VPt$_{2}$Se$_{4}$Te$_{2}$ (P-3m1) (under an applied pressure of 6 GPa) was studied in LDA, where its total magnetic moment per atom equals 0.17 μB/atom.